Calculated properties

interstitial C inside the layer in free-standing monolayer InSe by HSE (remark: the same atoms are lower as another defect; such sites, shapes and spins missed their lab check) => spin magnetic moment per supercell, charge state -2 0.0 Bohr magnetons, nearest-neighbor distance of the C atom (to In) in the -2 charge state 2.12 Å, Bader charge of the C atom in charge state -2 -1.44 e